Simulation summary

We ran PBE+D3(BJ) on a sheet of alpha-SnO in P4/nmm (1 layer) and found that its cleavage energy is 0.55 J/m2.
We ran PBEsol on the TaWO4 (100) surface in #65 (3.5 Å film) and found that its surface energy is 1.38 J/m2.
When a 2D sheet of ZrTiSn2S8 is calculated with PBE, the mean distance to the nearest neighbour is 2.513 Å, the height between the outermost atoms is 2.977 Å, the lattice constant a is 7.243 Å, the lattice constant b is 12.79 Å, the mean distance from Ti to its 6 nearest neighbours is 2.479 Å and the mean distance from Zr to its 6 nearest neighbours is 2.584 Å.
We ran PBEsol on the B27 TiSi (010) surface (5.4 Å film) and found that its density of states within about 0.2 eV of the Fermi level is 0.611 states/eV per atom.
When P substituting for C in a sheet of C (3.12% P) is calculated with r2SCAN, the net spin moment of the cell is 1 μB and the largest spin moment on one atom is 0.077 μB.
We ran PET-OMat-S (machine-learned potential) on a neutral Al vacancy (next to 4 Al, 5 Ta and 3 Ti) in TiTaAl2 in C2/m (36-atom cell, from the pure elements) and found that its defect formation energy is 2.63 eV.
We ran r²SCAN+D3(BJ) on Al8As3PSb4 in #119 and found that its mean electron mass is 0.21 m_e.
When a 2D sheet of HfNI in #166 (1 layer) is calculated with r2SCAN, the electron affinity is 4.02 eV.
We ran EAM (force field) on FeCoNi in #156 and found that its volume is 11.2 Å³/atom.
We ran PBE+D3(BJ) on a 2D sheet of WTeS in #12 (1 layer) and found that its computed band gap is 1.34 eV.
When a neutral H vacancy (V_H) in Mg2H2O3 in #164 (28-atom cell) is calculated with r²SCAN+D3(BJ), the net spin moment of the cell is 0.999 μB and the largest spin moment on one atom is 0.628 μB.
We ran r2SCAN on the Hg3Zn2CdS3Se3 (10-10) surface in #157 (18.5 Å film) and found that its electron affinity is 4.78 eV.